First-principles data

Within optB88-vdW//rev-vdW-DF2, the reaction CF3CO* → CCF3* + O* on Rh(100) (remark: not checked against measurements) is found to have a reaction energy (each species adsorbed separately) of -0.18 eV.
An O atom (bonded to 2 In, 1 Ga and 1 Zn; 3.36 Å from the defect) at interstitial H (charge -1; as H on metal; nearest metals In at 1.8 Å, Ga at 1.9 Å, In at 2.5 Å, Zn at 2.6 Å and In at 3.2 Å) in amorphous multicomponent oxide with In, Ga and Zn cations in a mole ratio of 2:3:1 was studied in HSE06 on r²SCAN geometries (remark: such values missed their lab check; a learned potential made the glass; usually not the lowest form at this charge), where its quadrupole coupling C_Q of ¹⁷O equals -3.40 MHz.
Within RPBE, W/Zn(0001) (single adatom) (remark: the same calculation in r2SCAN+rVV10 missed its lab check on metal adatoms) is found to have an adsorption energy from the free atom (negative if bound) of -3.041 eV.
the elementary step Si2Cl6* → SiCl2SiCl3* + Cl* on NiSi(111) (Ni/Si termination) precovered with 1.9 ethylcyclopentadienyl (EtCp) per nm² (in-plane cell area 1.54 nm²) was studied in harmonic transition-state theory on r²SCAN+rVV10//rev-vdW-DF2 (remark: the same calculation in rev-vdW-DF2 missed its lab check on clean surfaces' barriers; the barrier may be too low, as DFT didn't follow the whole path; may be too fast, as any rise to the separated fragments isn't counted), where its log10 of the forward rate constant in s⁻¹ (200 °C) equals 5.2, its log10 of the forward rate constant in s⁻¹ (300 °C) equals 6.6, its log10 of the forward rate constant in s⁻¹ (400 °C) equals 7.6 and its log10 of the reaction probability per collision from the gas (300 °C, if the layer doesn't block it) equals -5.3.
Tungsten at an interstitial site in monoclinic Al7BN8 (#8) (atomically ordered alloy) was studied in r²SCAN (remark: this charge state isn't settled), where its Bader charge of the W atom (defect charge -2) equals 1.10 e.
A surface Cu atom (bonded to 9 Cu, and to Ti of the adsorbate; 0.1 Å above the adsorbate-free surface's top heavy atom) beside intact adsorbed Ti(NMe2)4 on uncovered (111) face of copper (0.67 nm⁻² coverage) was studied in RPBE ΔSCF on r²SCAN+rVV10 geometries (remark: its lab check passed, but had no case like this), where its core-level Cu 2p3/2 binding energy (from the Fermi level, calibrated to one measured line) equals 932.57 eV and its core-level Cu 2p3/2 binding-energy shift (relative to the substrate's own line) equals -0.24 eV.
S on Ge's site next to interstitial F in diamond-cubic Ge (Fd-3m) (at the measured lattice, charge +1, C3v symmetry, atom: the defect's S, with 4 Ge as neighbours) was studied in r²SCAN (remark: the cell may be too small), where its on-site force constant (stiffest axis, with all other atoms held) equals 6.65 eV/Å², its on-site force constant (middle axis, with all other atoms held) equals 6.62 eV/Å² and its on-site force constant (softest axis, with all other atoms held) equals 4.64 eV/Å².
Within HISS, near-interfacial Zn_i defect in an a-HfO2/a-In3GaZn2O8 stack (2.7 Å into the amorphous In3GaZn2O8 from interface 2, bonded to 4 O at charge +2, Fermi level at the VBM of amorphous In3GaZn2O8, against hcp Zn) (remark: one site in one model; a hybrid's energy for a metal is a doubtful reference; not checked against measurements) is found to have a formation energy (charge +2) of -6.07 eV.
Germanium at the silicon position next to an oxygen-site vacancy in alpha-quartz SiO2 (#154) (net magnetization 1 μB (q = +1), 0 μB (q = 0), metastable geometry for q = 0) was studied in HISS + one-dimensional multiphonon theory with HSE06 coupling (remark: one charge is never the lowest (negative U); other routes probably dominate; such values missed their lab check badly, and real capture can be far faster), where its direct multiphonon capture cross-section at 300 K (electron capture at charge +1) equals 2.1e-24 cm².
The metal atom (of those within 4 Å) whose 1s level changes most at an O vacancy (charge +2) in amorphous InGaZnO4 generated with a cooling rate of 3 K/ps was studied in HSE06 ΔSCF on r²SCAN geometries (remark: not checked against measurements; a learned potential made the glass; some sites include a lasting rearrangement of the glass), where its scatter (1σ) of the core-level In 3d binding-energy shift (over 15 sites where that is In) equals 0.28 eV and its scatter (1σ) of the core-level Zn 2p binding-energy shift (over 12 sites where that is Zn) equals 0.32 eV.
Br trapped at a vacancy of N in TaN (P-6m2) (Br next to 6 Ta and 8 N) was studied in r²SCAN, where its Bader charge of Br equals -0.86 e and its Bader volume of Br equals 14.7 Å³.
Within HSE, rhodium at an interstitial site in beta-Si3N4 (charge -2, spin 1/2, about C3h symmetry, nucleus: Si with 4 N at 1.77 to 1.85 Å and 1 Rh at 2.47 Å, 2.47 Å from the atom with the most spin, mean of 3 alike) (remark: this charge is never the stable one; the isotropic part lacks core polarization) is found to have a principal ²⁹Si hyperfine value (smallest in size) of -29.0 MHz, a principal ²⁹Si hyperfine value (middle in size) of -29.2 MHz and a principal ²⁹Si hyperfine value (largest in size) of -50.2 MHz.
Within rev-vdW-DF2, the reaction PtCl2(CO)2* → PtCl(CO)2* + Cl* on Si-terminated PtSi(011) (axes b < a < c) precovered with 5.7 I per nm² (in-plane cell area 1.58 nm²) (remark: this method missed its lab check on clean surfaces' barriers; the surface itself rearranges; it may split as it lands; the barrier may be far too high, as the top wasn't joined to the reactant; no saddle, as the path falls straight to the products) is found to have an energy of the proposed path's top above the adsorbed reactant of 0.72 eV.
Within ωB97M-V//r²SCAN+rVV10, the reaction O-Hf(NMe2)3* + O3 → O-Hf(NMe2)2(NMeCH2-OOOH)* (oxidant's insertion; following O-H* + Hf(NMe2)4 → O-Hf(NMe2)3* + HNMe2; the grafted Hf is bonded to two O of the surface) on monoclinic HfO2(-111) with hydroxyl coverages of 2.3 OH/nm² (terminal) and 2.3 OH/nm² (bridging) (A = 1.31 nm² per surface cell) (remark: not checked against measurements) is found to have a reaction energy (from the separated reactants to the product, at the best site found) of -3.08 eV.
Within RPBE//rev-vdW-DF2, the reaction CO* → C* + O* on Al/Co-terminated CoAl(110) precovered with 6.6 O per nm² (in-plane cell area 0.91 nm²) (remark: any barrier to entering the layer is left out) is found to have an energy of the transition state relative to the gas-phase reactant of 0.04 eV.
Within r²SCAN+rVV10, cation-deficient wurtzite ZnO with 6.25% of cation sites vacant to compensate Y on 12.5% of cation sites (relaxed lattice parameters and positions (zero stress), one Zn39Y6O48 SQS, no configurational averaging) (remark: the same calculation in HSE06 missed its lab check) is found to have a computed band gap (counting any defect levels) of 1.3 eV.
Within DD-r²SCAN + one-dimensional multiphonon theory with HSE06 coupling, a substitutional gold atom next to vanadium at an interstitial site in diamond cubic Si (#227) (total spin moment of 1 μB in the +1 charge state and 2 μB in the 0 charge state) (remark: may be a broken-symmetry spin state; from an extrapolated curve; other routes probably dominate; such values missed their lab check badly, and real capture can be far faster) is found to have a direct multiphonon capture cross-section at 300 K (hole capture at charge 0) of 7.1e-18 cm².
Within r²SCAN, a Ga atom (bonded to 4 O; 3.43 Å from the defect) at an O vacancy holding one H (charge -1; as H on metal; the missing O was bonded to 3 Ga; nearest metals Ga at 1.6 Å, Ga at 1.7 Å, Ga at 2.2 Å, Zn at 3.3 Å and Ga at 3.5 Å) in amorphous Ga-Zn oxide (Ga:Zn = 2:1) (remark: such values missed their lab check; a learned potential made the glass; metals trap two of the electrons) is found to have a quadrupole coupling C_Q of ⁷¹Ga of 19.9 MHz and a field-gradient asymmetry η of 0.89.
One impact of a neutral 50 eV Ar atom on W(110) without adsorbates (at peak projectile force in an impact at 75° to the surface normal on a slab at 0 K, incoming line at perpendicular distances of 1.83 and 1.43 Å from two uppermost W atoms) was studied in r²SCAN+rVV10 on r²SCAN geometries (remark: not checked against measurements; one trajectory, not a mean), where its potential energy (relative to the slab at rest and the projectile far away) equals 3.49 eV.
Within r²SCAN, cation-deficient wurtzite Zn0.67Mg0.33O with 4.17% of cation sites vacant to compensate Hf on 4.17% of cation sites (stress-free, one Zn28Mg16Hf2O48 SQS, homogeneous ferroelectric reversal along the path through the layered-hexagonal nonpolar reference) (remark: the same calculation in r2SCAN+rVV10 missed its lab check; real films switch at far lower fields) is found to have an intrinsic coercive field from the path's steepest slope (forward) of 5.9 MV/cm and an intrinsic coercive field from the path's steepest slope (backward) of 6.7 MV/cm.
Within HSE06 ΔSCF on r²SCAN+rVV10 geometries, an O atom (bonded to C, and to Al of the surface; O-C 1.17 Å, O-surface Al 2.05 Å; one of 2 alike) of intact adsorbed dicobalt hexacarbonyl tert-butylacetylene on clean α-Al2O3(0001) surface (0.73 nm⁻² coverage) (remark: not checked against measurements; a bond of the surface opens; less sure, as electrons probably drifted into a level that the hole pulls down) is found to have a core-level O 1s binding-energy shift (relative to O bonded to C in gaseous CCTBA) of 0.16 eV.
The reaction N2H4(g) + C2H5* → N2H3* + C2H6(g) (exchange with a surface group; the molecule's H atom bonds to the surface group's C atom, and the rest of the molecule stays on the surface) at a surface Ga atom on (0001) surface of GaN, hydrogen-terminated away from the reaction site (H coverage of 3/4 monolayer, adjacent Ga-H group, surface supercell of 1.05 nm²) was studied in transition-state theory on HSE06-D3(BJ)//r²SCAN+rVV10 (remark: not checked against measurements; the barrier may be largely the molecule's release from another site), where its log10 of the rate of crossing the barrier in s⁻¹ (from the gas at 1 Torr, per free site, 700 °C) equals 3.4, its log10 of the rate of crossing the barrier in s⁻¹ (from the gas at 1 Torr, per free site, 900 °C) equals 3.1, its log10 of the rate of crossing the barrier in s⁻¹ (from the gas at 1 Torr, per free site, 1100 °C) equals 3.0, its log10 of the rate constant of crossing the barrier in s⁻¹ (from the adsorbed state, 700 °C) equals 5.3, its log10 of the rate constant of crossing the barrier in s⁻¹ (from the adsorbed state, 900 °C) equals 6.6 and its log10 of the rate constant of crossing the barrier in s⁻¹ (from the adsorbed state, 1100 °C) equals 7.5.
Within r²SCAN+rVV10, the etch step Cl(g) → Cl (on its neighbour Si), with none of the surface's bonds parted (the first reaction of Cl• near the Si-Si back bond of (*GeCl)(*Si)2SiCl) on Si0.5Ge0.5(100)-(2×1) with one Cl per dimer atom (near the site: one Si atom starts bonded to Si at 2.35, Ge at 2.38, Ge at 2.40, Ge at 2.40 Å, 1.22 nm² cell) (remark: this method missed its lab check on barriers; another bond may react more easily; its electronic state is in doubt; one random arrangement of the alloy; semilocal DFT tends to lower or remove radicals' barriers; the etchant has already bound at the start; the saddle covers only part of the step; the saddle may be that of another motion) is found to have a reverse barrier of 0.26 eV.
splitting of chemisorbed AlCl3 into adsorbed AlCl2 and a chlorine adatom on Al-terminated NiAl(100) was studied in r²SCAN+rVV10//rev-vdW-DF2 (remark: the same calculation in rev-vdW-DF2 missed its lab check), where its activation barrier from the adsorbed reactant equals 0.34 eV and its energy of the transition state relative to the gas-phase reactant equals -2.57 eV.